Crystal	Space group	Case	Functional	Remark	Result
layered hexagonal AlN (layers constrained to be planar) with 33.3% of the cations replaced by Sc atoms that fill adjacent basal planes one after another	-	unstrained Al32Sc16N48 supercell	r²SCAN	-	lattice constant a 3.470 Å; unit-cell parameter c 4.222 Å
LaF3 (0001)	-	reaction LaCl3* → La vacancy + LaCl3(g) at a top La atom (originally bonded to 9 F), lateral cell area of 1.33 nm²	ωB97M-V//r2SCAN+rVV10	not checked against measurements	energy required for desorption of the etch product 7.21 eV
reaction TiCpN* + H* → TiN* + CpH* on N/Ti-terminated TiN(100)	-	-	r2SCAN+rVV10//rev-vdW-DF2	the same calculation in rev-vdW-DF2 missed its lab check; only an estimate, as no saddle converged	activation barrier with respect to the separately adsorbed reactants 2.32 eV
low quartz (silica)	-	copper interstitial, charge 0, spin 1/2, about C2 symmetry, nucleus: O with 2 Si at 1.62 Å, 4.57 Å from the atom with the most spin, mean of 2 alike	HSE	this charge is never the stable one	¹⁷O Fermi contact term -4.89 MHz; uniaxial hyperfine constant b of the oxygen-17 nucleus (A∥ = a + 2b) -1.17 MHz; quadrupolar coupling constant χ of oxygen-17 -4.95 MHz; asymmetry parameter of the electric-field-gradient (EFG) tensor 0.31; ∫(ρ↑ − ρ↓) dV over the atom's Voronoi cell 0.007 electrons; net s-electron spin within the atom's projector augmented-wave sphere 0.001 electrons
Zr(NH2)4 → Zr(NH2)3 + NH2 (gas phase)	-	-	r2SCAN-D4//ωB97X-D3(BJ)	not checked against measurements	BDE(0 K) 4.02 eV
[Ta(CHO2)(OH)4(H2O)] in water	-	octahedral, singlet, ligand bound by 1 carboxyl O; ligand, in any protonation state: formate	B3LYP-D4/C-PCM with 12 explicit outer waters	-	mean tantalum–carboxyl oxygen bond length 2.173 Å; mean Ta–OH bond distance 1.922 Å; mean Ta–O(H2O) bond length 2.313 Å; H-bond count with outer waters (solute as donor) 5; count of accepted hydrogen bonds from outer-sphere water 5
4H-silicon carbide	P63mc, no. 186	complex of carbon on the silicon site and carbon on the silicon site, 4H polytype, charge +2, C1 symmetry, local vibrational mode: the highest of 4 found about its light atoms, mainly a stretch of C-C	PBEsol at r2SCAN's lattice	the structure may be metastable in r2SCAN; the structure changed as it relaxed; further local modes may be missing	mode frequency (harmonic) 1054 cm-1
polar orthorhombic (Pca21) ZrO2 with In on 6.25% of the cation sites and Ta on 6.25% of the cation sites	-	stress-free, one quasi-random Zr28In2Ta2O64 cell, uniform polarization reversal through the tetragonal structure	HSE06 on r2SCAN+rVV10 geometries	not checked against measurements	ferroelectric switching barrier 41.2 meV per formula unit
interstitial H near the interface of pseudomorphic Al0.25Ga0.75N on GaN(0001)	-	2.5 Å into the Al0.25Ga0.75N from interface 1, the Ga face, (0001), of GaN against Al0.25Ga0.75N, bonded to 1 N at charge +1, bonded to 3 Ga at charge -1	HSE	one site in one model	total spin moment in charge state 0 1 Bohr magnetons; IAO charge of the H atom, charge state 0 0.04 e; largest atomic Hirshfeld spin population, on H, charge state 0 0.35 Bohr magnetons
gas-phase dissociative attachment (e + Co(CO)(NO)(OH2) → NO⁻ + Co(CO)(OH2))	-	-	ωB97M-V//ωB97X-D3(BJ)	not checked against measurements; spin-contaminated	minimum energy thermochemically required for the reaction at 0 K 1.46 eV
octahedral-to-trigonal-bipyramidal coordination change from singlet [InF2(H2O)4]⁺ to singlet [InF2(H2O)3]⁺ in water	-	balanced with H2O(l)	r2SCAN-D4/SMD//B3LYP-D4 with no outer waters	not checked against measurements; a structure keeps a stray imaginary mode	ΔG° at 25 °C 33.2 kJ/mol
MoSi2	I4/mmm	dissolved Al, rich limits set by the pure elements or spontaneous vacancies, ignoring other compounds	RPBE on r2SCAN geometries	not checked against measurements; may not be converged with the cell's size; this route is in doubt	activation energy for interstitial diffusion at equilibrium under Mo-rich conditions, referenced to the most stable site 6.40 eV; activation energy for interstitial diffusion at equilibrium under Si-rich conditions, referenced to the most stable site 5.71 eV